First-principles data

Q: What does r2SCAN meta-GGA give for the (101) surface of SrMgPt (space group #62) (SrPt termination above Sr)?
A: The isotropic surface stress f (tensile positive) is 1.0 N/m.

Task: estimate the r2SCAN meta-GGA result for the (001) surface of La<sub>5</sub>V<sub>3</sub>O<sub>7</sub>S<sub>6</sub> (space group #59) (S termination above 2 La).
Answer: isotropic surface stress f (tensile positive) 0.4 N/m

Task: estimate the r2SCAN meta-GGA result for the (100) surface of plutonium hexaboride (space group #221) (half a plane of Pu termination above B).
Answer: isotropic surface stress f (tensile positive) 0.7 N/m

Q: What does r2SCAN meta-GGA give for the (100) surface of Y<sub>6</sub>Co<sub>2</sub>Zn (space group #71) (Y termination above Y and Y<sub>2</sub>Co<sub>2</sub>Zn)?
A: The isotropic surface stress f (tensile positive) is 0.2 N/m.

Task: estimate the r2SCAN meta-GGA result for the (100) surface of L21 Co<sub>2</sub>TaAl (half a plane of Co termination above TaAl).
Answer: isotropic surface stress f (tensile positive) 3.0 N/m

Task: estimate the r2SCAN meta-GGA result for the (0001) surface of Y3Mg2TiS8 (space group R-3m) (ending in half a plane of Ti over Mg).
Answer: isotropic surface stress f (tensile positive) -0.7 N/m

Q: What does r2SCAN meta-GGA give for the (010) surface of MnSnSb (space group #69) (half a plane of Sb termination above Sn)?
A: The isotropic surface stress f (tensile positive) is 0.6 N/m.

Q: What does r2SCAN+U give for the (100) surface of Ca<sub>2</sub>MoO<sub>4</sub> (space group #61) (O termination above O and Ca<sub>2</sub>Mo)?
A: The isotropic surface stress f (tensile positive) is 0.0 N/m.

Task: estimate the r2SCAN meta-GGA result for the (110) surface of ZnBeO<sub>2</sub> (space group #122) (O termination above ZnBe).
Answer: isotropic surface stress f (tensile positive) -0.1 N/m

Q: What does r2SCAN meta-GGA give for the (001) surface of Y<sub>2</sub>Ru<sub>2</sub>Si<sub>2</sub>C (space group #12) (Si termination above Ru)?
A: The isotropic surface stress f (tensile positive) is 1.0 N/m.

Q: What does r2SCAN+rVV10 give for the (010) surface of Sn2OF2 (space group C2/m) (ending in Sn over 2 F)?
A: The isotropic surface stress f (tensile positive) is -0.2 N/m.

Task: estimate the r2SCAN meta-GGA result for the (101) surface of magnesium (space group #139) (Mg termination above Mg).
Answer: isotropic surface stress f (tensile positive) 1.2 N/m

Task: estimate the r2SCAN meta-GGA result for the (101) surface of SrGaH<sub>5</sub> (space group #62) (half a plane of H termination above 2 H, GaH, half a plane of H and Ga).
Answer: isotropic surface stress f (tensile positive) 0.5 N/m

Task: estimate the r2SCAN meta-GGA result for the (100) surface of B11 TiAg (space group #129) (TiAg termination above TiAg).
Answer: isotropic surface stress f (tensile positive) 1.9 N/m

Task: estimate the r2SCAN meta-GGA result for the (001) surface of Hf<sub>4</sub>CuP (space group #124) (half a plane of CuP termination above 4 Hf).
Answer: isotropic surface stress f (tensile positive) 1.5 N/m

Q: What does r2SCAN meta-GGA give for the (010) surface of LaPdSnGe (space group #63) (Sn termination above La)?
A: The isotropic surface stress f (tensile positive) is 1.3 N/m.

Q: What does r2SCAN+rVV10 give for the (111) surface of GdTe2 (space group P4/nmm) (ending in Gd over Te)?
A: The isotropic surface stress f (tensile positive) is 1.7 N/m.

Task: estimate the r2SCAN meta-GGA result for the (101) surface of B19 Mg<sub>0.5</sub>Cd<sub>0.5</sub> (Cd termination above Mg).
Answer: isotropic surface stress f (tensile positive) 1.1 N/m

Task: estimate the r2SCAN meta-GGA result for the (100) surface of rock-salt ScN (space group Fm-3m) (ending in ScN over ScN).
Answer: isotropic surface stress f (tensile positive) 3.1 N/m

Task: estimate the r2SCAN meta-GGA result for the (100) surface of rutile vanadium dioxide (O termination above V).
Answer: isotropic surface stress f (tensile positive) -0.1 N/m

Q: What does r2SCAN meta-GGA give for the (001) surface of Cu2FeSiSe4 (space group I-42m) (ending in half a plane of Cu over 2 Se)?
A: The isotropic surface stress f (tensile positive) is 0.0 N/m.

Q: What does r2SCAN meta-GGA give for the (112) surface of LaPdCd<sub>2</sub> (space group #63) (PdCd termination above LaCd)?
A: The isotropic surface stress f (tensile positive) is 0.7 N/m.

Q: What does r2SCAN meta-GGA give for the (101) surface of CuBe2GaS4 (space group I-42m) (ending in half a plane of Cu over S)?
A: The isotropic surface stress f (tensile positive) is -0.2 N/m.

Task: estimate the r2SCAN meta-GGA result for the (010) surface of Ti4GaC2 (space group Cmcm) (ending in half a plane of Ti over Ti).
Answer: isotropic surface stress f (tensile positive) -0.1 N/m